Calculated properties

* B3GaN4 in C2/m, monoclinic: r²SCAN+D3(BJ) ⟨dNN⟩ (Ga site, 3-fold coordination) 1.781 Å
* GaB3N3P in Cm: PBE+D3(BJ) ⟨dNN⟩ (Ga site, 3-fold coordination) 1.816 Å